Simulation summary

At the r2SCAN+rVV10 level, Cd2PtI8 (C2/m) shows a shortest Pt–I bond length of 2.69 angstrom and a shortest Cd–I bond length of 2.74 angstrom. According to DFT-r2SCAN, Sc6Ge2As3Te (C2/m) has a shortest Sc–As bond length of 2.67 angstrom, a shortest Sc–Ge bond length of 2.76 angstrom and a shortest Sc–Te bond length of 2.90 angstrom.